With r2SCAN meta-GGA, we obtain for cubic perovskite rubidium cadmium chloride a density of 3.57 g/cm³, an energy above competing phases of 18 meV/atom and a cohesive energy of 2.89 eV/atom.
Calculations on ThSr2O4 (No. 55) (compare: mixture) with RPBE yield a volume in RPBE of 17.92 Å³ per atom and a formation energy in RPBE of -3.045 eV per atom.